Within r²SCAN, L12 FePt₃ [#221] is found to have an interband contribution to ε2 at 3 eV of 17 and an interband contribution to ε2 at 5 eV of 5.3. Sr₂MgAg₃Zn₄ [#115] was studied in r²SCAN, where its orbital-resolved DOS at EF for Sr 4d (eV⁻¹ per Sr atom) equals 1.01, its orbital-resolved DOS at EF for Ag 4d (eV⁻¹ per Ag atom) equals 0.040 and its orbital-resolved DOS at EF for Zn 3d (eV⁻¹ per Zn atom) equals 0.006.